At the r2SCAN level, Sc2RuAu (space group Fm-3m) shows a shear modulus μ of 33 GPa and a Young's modulus E of 90 GPa.

According to r2SCAN, cubic perovskite BaO3Ru has a shear modulus μ of 100 GPa and a Young's modulus E of 252 GPa.

According to r2SCAN, CoGaY (space group Pnma) (spin-unpolarized) has a shear modulus μ of 27 GPa and a Young's modulus E of 75 GPa.

According to r2SCAN, ReTeS (space group F-43m) has a shear modulus μ of 48.7 GPa and a Young's modulus E of 121 GPa.